## aqueous [Cu(C4H13N3)(H2O)]⁺, roughly tetrahedral, singlet, ligand bound by 3 amine N; ligand, in any protonation state: diethylenetriamine
B3LYP-D4/C-PCM with no outer waters results
O-H bond distance (most positive H): 0.970 Å
E<sub>ZPE</sub>: 557.6 kJ/mol
number of atoms coordinated to Cu: 4

## [Hf(HPO<sub>4</sub>)(H<sub>2</sub>O)<sub>6</sub>]2+ cation in aqueous media, dodecahedral, singlet, ligand bound by 2 phosphoryl O, protonated at phosphoryl O; ligand, in any protonation state: phosphate
B3LYP-D4/C-PCM with no outer waters results
O-H bond distance (most positive H): 0.973 Å
E<sub>ZPE</sub>: 468.1 kJ/mol
number of atoms coordinated to Hf: 8

## [MoO<sub>2</sub>(C<sub>3</sub>H<sub>5</sub>O<sub>3</sub>)(OH)(H<sub>2</sub>O)] species in an aqueous medium, distorted octahedral, singlet, ligand bound by 1 alcohol O and 1 carboxyl O, protonated at carboxyl O; ligand, in any protonation state: L-lactate
B3LYP-D4/C-PCM with no outer waters results
O-H bond distance (most positive H): 0.978 Å
E<sub>ZPE</sub>: 337.7 kJ/mol
number of atoms coordinated to Mo: 6

## aqueous [NiCl3(H2O)3]⁻, octahedral, triplet
B3LYP-D4/C-PCM with no outer waters results
O-H bond distance (most positive H): 0.973 Å
E<sub>ZPE</sub>: 199.4 kJ/mol
number of atoms coordinated to Ni: 6

## aqueous [In(C3H2O4)2(H2O)2]⁻, octahedral, singlet, ligand bound by 4 carboxyl O; ligand, in any protonation state: malonate
B3LYP-D4/C-PCM with no outer waters results
remark: a structure keeps a stray imaginary mode
O-H bond distance (most positive H): 0.973 Å
E<sub>ZPE</sub>: 414.0 kJ/mol
number of atoms coordinated to In: 6

## aqueous [Pt(OH)<sub>3</sub>(H<sub>2</sub>O)<sub>3</sub>]⁺ ion, octahedral, singlet
B3LYP-D4/C-PCM with no outer waters results
O-H bond distance (most positive H): 0.976 Å
E<sub>ZPE</sub>: 310.9 kJ/mol
number of atoms coordinated to Pt: 6

## Au(NH<sub>3</sub>)(H<sub>2</sub>O)<sub>3</sub>³⁺ (aq), square planar, singlet
B3LYP-D4/C-PCM with no outer waters results
O-H bond distance (most positive H): 0.982 Å
E<sub>ZPE</sub>: 310.0 kJ/mol
number of atoms coordinated to Au: 4

## aqueous [Ga(C2H3N3)(OH)(H2O)4]²⁺, octahedral, singlet, ligand bound by 1 ring N, protonated at ring N; ligand, in any protonation state: 1,2,3-triazole
B3LYP-D4/C-PCM with no outer waters results
O-H bond distance (most positive H): 0.973 Å
E<sub>ZPE</sub>: 462.2 kJ/mol
number of atoms coordinated to Ga: 6

## aqueous [In(C2H7NO)(H2O)4]³⁺, octahedral, singlet, ligand bound by 1 alcohol OH and 1 amine N, protonated at coordinated alcohol O; ligand, in any protonation state: ethanolamine
B3LYP-D4/C-PCM with no outer waters results
O-H bond distance (most positive H): 0.974 Å
E<sub>ZPE</sub>: 527.1 kJ/mol
number of atoms coordinated to In: 6

## [MoO<sub>2</sub>(C<sub>9</sub>H<sub>6</sub>NO)(OH)(H<sub>2</sub>O)] species in an aqueous medium, distorted octahedral, singlet, ligand bound by 1 phenolic O and 1 ring N; ligand, in any protonation state: 8-hydroxyquinolinate
B3LYP-D4/C-PCM with no outer waters results
O-H bond distance (most positive H): 0.971 Å
E<sub>ZPE</sub>: 458.9 kJ/mol
number of atoms coordinated to Mo: 6

## [Co(C<sub>2</sub>H<sub>2</sub>O<sub>2</sub>S)(H<sub>2</sub>O)<sub>4</sub>] species in an aqueous medium, octahedral, quartet, ligand bound by 1 carboxyl O and 1 thiol S; ligand, in any protonation state: thioglycolate
B3LYP-D4/C-PCM with no outer waters results
O-H bond distance (most positive H): 0.971 Å
E<sub>ZPE</sub>: 363.4 kJ/mol
number of atoms coordinated to Co: 6

## aqueous [VO(H2O2)(O2)2]⁻, roughly pentagonal pyramidal, singlet, ligand bound by 4 O and 1 OH, protonated at O and coordinated O; ligand, in any protonation state: peroxide
B3LYP-D4/C-PCM with no outer waters results
O-H bond distance (most positive H): 0.979 Å
E<sub>ZPE</sub>: 115.3 kJ/mol
number of atoms coordinated to V: 6

## aqueous [Ru(CH3N5)(OH)(H2O)4]²⁺, octahedral, doublet, ligand bound by 1 ring N, protonated at ring N; ligand, in any protonation state: 5-aminotetrazolate
B3LYP-D4/C-PCM with no outer waters results
O-H bond distance (most positive H): 0.974 Å
E<sub>ZPE</sub>: 478.7 kJ/mol
number of atoms coordinated to Ru: 6

## [In(C<sub>2</sub>H<sub>4</sub>N<sub>4</sub>)(OH)(H<sub>2</sub>O)<sub>4</sub>]2+ cation in aqueous media, octahedral, singlet, ligand bound by 1 ring N, protonated at ring N; ligand, in any protonation state: 3-amino-1,2,4-triazole
B3LYP-D4/C-PCM with no outer waters results
O-H bond distance (most positive H): 0.973 Å
E<sub>ZPE</sub>: 494.6 kJ/mol
number of atoms coordinated to In: 6

## [Zn(CH<sub>4</sub>N<sub>2</sub>S)(H<sub>2</sub>O)<sub>5</sub>]2+ cation in aqueous media, octahedral, singlet, ligand bound by 1 S; ligand, in any protonation state: thiourea
B3LYP-D4/C-PCM with no outer waters results
O-H bond distance (most positive H): 0.972 Å
E<sub>ZPE</sub>: 486.0 kJ/mol
number of atoms coordinated to Zn: 6

## aqueous species AlF<sub>5</sub>(H<sub>2</sub>O)²⁻, octahedral, singlet
B3LYP-D4/C-PCM with no outer waters results
O-H bond distance (most positive H): 0.971 Å
E<sub>ZPE</sub>: 91.3 kJ/mol
number of atoms coordinated to Al: 6

## [Ce(H<sub>2</sub>PO<sub>4</sub>)(OH)(H<sub>2</sub>O)<sub>6</sub>]2+ cation in aqueous media, dodecahedral, singlet, ligand bound by 1 phosphoryl O, protonated at phosphoryl O ×2; ligand, in any protonation state: phosphate
B3LYP-D4/C-PCM with no outer waters results
O-H bond distance (most positive H): 0.973 Å
E<sub>ZPE</sub>: 515.4 kJ/mol
number of atoms coordinated to Ce: 8

## aqueous-phase [Ge(C<sub>3</sub>H<sub>2</sub>O<sub>4</sub>)(OH)<sub>3</sub>(H<sub>2</sub>O)]−, distorted octahedral, singlet, ligand bound by 2 carboxyl O; ligand, in any protonation state: malonate
B3LYP-D4/C-PCM with no outer waters results
O-H bond distance (most positive H): 0.971 Å
E<sub>ZPE</sub>: 314.8 kJ/mol
number of atoms coordinated to Ge: 6

## [Cu(C<sub>5</sub>H<sub>8</sub>NO<sub>2</sub>)(H<sub>2</sub>O)] species in an aqueous medium, distorted T-shaped, singlet, ligand bound by 1 amine N and 1 carboxyl O; ligand, in any protonation state: L-prolinate
B3LYP-D4/C-PCM with no outer waters results
O-H bond distance (most positive H): 0.972 Å
E<sub>ZPE</sub>: 416.0 kJ/mol
number of atoms coordinated to Cu: 3

## aqueous-phase [RuO<sub>2</sub>F<sub>3</sub>(H<sub>2</sub>O)]−, distorted octahedral, triplet
B3LYP-D4/C-PCM with no outer waters results
O-H bond distance (most positive H): 0.972 Å
E<sub>ZPE</sub>: 96.7 kJ/mol
number of atoms coordinated to Ru: 6

## aqueous-phase [CrF<sub>3</sub>(H<sub>2</sub>O)]−, square planar, quintet
B3LYP-D4/C-PCM with no outer waters results
O-H bond distance (most positive H): 0.971 Å
E<sub>ZPE</sub>: 76.1 kJ/mol
number of atoms coordinated to Cr: 4

## aqueous [Sn(OH)6]²⁻, octahedral, singlet
B3LYP-D4/C-PCM with no outer waters results
O-H bond distance (most positive H): 0.969 Å
E<sub>ZPE</sub>: 197.1 kJ/mol
Sn–L sym. str. harmonic freq.: 502 cm^-1
number of atoms coordinated to Sn: 6

## [Sn(NH<sub>2</sub>OH)(H<sub>2</sub>O)<sub>5</sub>]2+ cation in aqueous media, distorted pentagonal pyramidal, singlet, ligand bound by 1 O on N, protonated at amine N; ligand, in any protonation state: hydroxylamine
B3LYP-D4/C-PCM with no outer waters results
O-H bond distance (most positive H): 0.972 Å
E<sub>ZPE</sub>: 427.3 kJ/mol
number of atoms coordinated to Sn: 6

## [Co(C<sub>2</sub>H<sub>6</sub>O<sub>2</sub>)(H<sub>2</sub>O)<sub>4</sub>]2+ cation in aqueous media, octahedral, quartet, ligand bound by 2 alcohol OH, protonated at coordinated alcohol O ×2; ligand, in any protonation state: ethylene glycol
B3LYP-D4/C-PCM with no outer waters results
O-H bond distance (most positive H): 0.971 Å
E<sub>ZPE</sub>: 488.8 kJ/mol
number of atoms coordinated to Co: 6

## aqueous [NiF(H<sub>2</sub>O)<sub>5</sub>]⁺ ion, octahedral, triplet
B3LYP-D4/C-PCM with no outer waters results
O-H bond distance (most positive H): 0.971 Å
E<sub>ZPE</sub>: 327.8 kJ/mol
number of atoms coordinated to Ni: 6

## aqueous [Ru(NH<sub>3</sub>)<sub>3</sub>(OH)(H<sub>2</sub>O)<sub>2</sub>]⁺ ion, octahedral, singlet
B3LYP-D4/C-PCM with no outer waters results
O-H bond distance (most positive H): 0.970 Å
E<sub>ZPE</sub>: 470.0 kJ/mol
number of atoms coordinated to Ru: 6

## aqueous [NbOCl(OH)3(H2O)]⁻, distorted octahedral, singlet
B3LYP-D4/C-PCM with no outer waters results
O-H bond distance (most positive H): 0.971 Å
E<sub>ZPE</sub>: 175.1 kJ/mol
number of atoms coordinated to Nb: 6

## aqueous-phase [Cr(C<sub>2</sub>H<sub>4</sub>O<sub>7</sub>P<sub>2</sub>)(H<sub>2</sub>O)<sub>4</sub>]−, octahedral, quartet, ligand bound by 2 phosphoryl O, protonated at alcohol O; ligand, in any protonation state: 1-hydroxyethane-1,1-diphosphonate
B3LYP-D4/C-PCM with no outer waters results
O-H bond distance (most positive H): 0.972 Å
E<sub>ZPE</sub>: 490.2 kJ/mol
number of atoms coordinated to Cr: 6

## [Ir(OH)<sub>3</sub>(H<sub>2</sub>O)<sub>3</sub>] species in an aqueous medium, octahedral, singlet
B3LYP-D4/C-PCM with no outer waters results
O-H bond distance (most positive H): 0.973 Å
E<sub>ZPE</sub>: 302.1 kJ/mol
number of atoms coordinated to Ir: 6

## [Cu(C<sub>4</sub>H<sub>4</sub>O<sub>4</sub>)(H<sub>2</sub>O)<sub>5</sub>] species in an aqueous medium, octahedral, doublet, ligand bound by 1 carboxyl O; ligand, in any protonation state: succinate
B3LYP-D4/C-PCM with no outer waters results
O-H bond distance (most positive H): 0.972 Å
E<sub>ZPE</sub>: 538.8 kJ/mol
number of atoms coordinated to Cu: 6

## aqueous-phase [NbOCl<sub>2</sub>(OH)<sub>2</sub>(H<sub>2</sub>O)]−, distorted octahedral, singlet
B3LYP-D4/C-PCM with no outer waters results
O-H bond distance (most positive H): 0.971 Å
E<sub>ZPE</sub>: 143.2 kJ/mol
number of atoms coordinated to Nb: 6

## [Cu(C<sub>4</sub>H<sub>5</sub>NO<sub>4</sub>)(H<sub>2</sub>O)<sub>3</sub>] species in an aqueous medium, octahedral, doublet, ligand bound by 1 amine N and 2 carboxyl O; ligand, in any protonation state: iminodiacetate
B3LYP-D4/C-PCM with no outer waters results
O-H bond distance (most positive H): 0.972 Å
E<sub>ZPE</sub>: 452.4 kJ/mol
number of atoms coordinated to Cu: 6